Simulation summary

* Al₃Ni₂ (space group P-3m1), Ca impurity, rich limits set by the pure elements or spontaneous vacancies, ignoring other compounds: r²SCAN (remark: this method missed its lab check; this route is in doubt) Ni-rich equilibrium activation enthalpy of diffusion via V_Ni, with its most stable site as the zero of energy 6.22 eV, equilibrium activation energy Q for diffusion via Al vacancies in the Ni-rich limit, measured from its lowest-energy site 2.72 eV, equilibrium activation energy Q for diffusion via Ni vacancies in the Al-rich limit, measured from its lowest-energy site 1.96 eV, Al-rich equilibrium activation enthalpy of diffusion via V_Al, with its most stable site as the zero of energy 3.79 eV